DFT results

Compound; Space group; Case; Functional; Remark; Result
MgMnN3Zn; No. 9; +2.4% biaxial strain in the (100) plane; DFT-PBEsol; -; net magnetic moment μ 0.3 μB/atom
Li3LaBi2; P-3m1; +2% biaxial strain in the (0001) plane, other dimensions held; RPBE; without LO-TO splitting; ω_max(Γ) 310 1/cm